Calculations on Ru4Cu3LaO12 (Im-3, No. 204) with r2SCAN meta-GGA yield a G of 91 GPa and an elastic modulus of 241 GPa.
With r2SCAN meta-GGA, we obtain for zircon-type VTbO4 a G of 53 GPa and an elastic modulus of 141 GPa.
With r2SCAN meta-GGA, we obtain for AgLaSrS3 (C2/m, No. 12) a G of 26 GPa and an elastic modulus of 68 GPa.
Calculations on Ti2Si (I4/mcm) with DFT (PBEsol) yield a G of 106 GPa and an elastic modulus of 257 GPa.
With r2SCAN+U+rVV10, we obtain for Na2CuF4 (P21/c) a G of 29 GPa and an elastic modulus of 75 GPa.
Calculations on MnAsSe3 (C2/m) with r2SCAN+rVV10 yield a G of 16 GPa and an elastic modulus of 40 GPa.
With r2SCAN meta-GGA, we obtain for Ti2ZrN3 (Immm, No. 71) a G of 173 GPa and an elastic modulus of 429 GPa.
With r2SCAN+rVV10, we obtain for NiMnSi (Pnma, No. 62) a G of 91 GPa and an elastic modulus of 231 GPa.